Calculated properties

α-Al (100)/CuAu-type NbIr (101) interface, coincidence cell 3 / r²SCAN+rVV10 / work of separation (WoS): 3.88 J m⁻² / shortest interatomic distance across the interface: 2.46 Å / interfacial contact potential: 0.0472 eV
tetragonal TiAl (101)/orthorhombic CaNb2O4 (010) interface / r²SCAN+rVV10 / shortest interatomic distance across the interface: 3.04 Å / interface dipole (ID): 2.10 eV
Fddd Ag2SeO4(001) on I4/mmm Ba2ZrO4(001) / r²SCAN+rVV10 with HSE06 band edges / valence band offset Ev(Ag2SeO4) − Ev(Ba2ZrO4): -0.929 eV / conduction band offset Ec(Ag2SeO4) − Ec(Ba2ZrO4): -3.50 eV
Cmcm BaZnOS(010) on Amm2 BaTiO3(100) / r²SCAN+rVV10 with HSE06 band edges / valence band offset Ev(BaZnOS) − Ev(BaTiO3): 0.864 eV / conduction band offset Ec(BaZnOS) − Ec(BaTiO3): 0.727 eV
Cd4SeS3 [Pmn21, orthorhombic] / r²SCAN / magnetization M: 0.00 μB/atom
cubic GaP (111)B/cubic GaAs (111)A interface, coincidence cell 3 / r²SCAN+rVV10 / work of separation (WoS): 2.66 J m⁻² / shortest interatomic distance across the interface: 2.36 Å / interface dipole (ID): 0.533 eV
SiGe (110)–ReSi interface / r²SCAN with HSE06 band edges / ΦBn: 0.765 eV / ΦBp: 0.269 eV
Fe-Ni compound Fe5Ni [Cmmm, orthorhombic] / r²SCAN / computed band-gap energy: 0.00 eV
Rh(111) on CaWO4(001) (scheelite structure) / r²SCAN+rVV10 (remark: this method failed a lab check: a work of adhesion's change between two substrates) / interfacial cleavage energy: 0.820 J m⁻² / work of adhesion (capped at twice the metal surface energy): 0.822 J m⁻² / Young's contact angle: 134 °
Y2SiO5 (001)–Pt (111) interface / r²SCAN+rVV10 with HSE06 band edges / ΦBn: 4.09 eV
monoclinic Cu2GeSe3 (010)/orthorhombic Rb2ZnCl4 (001) interface / r²SCAN+rVV10 / work of separation (WoS): 0.248 J m⁻² / shortest interatomic distance across the interface: 2.48 Å / interface dipole (ID): 0.723 eV
cubic NiAl (110)/cubic ZrN (100) interface / r²SCAN+rVV10 / work of separation (WoS): 2.10 J m⁻² / shortest interatomic distance across the interface: 1.97 Å / interfacial contact potential: 2.77 eV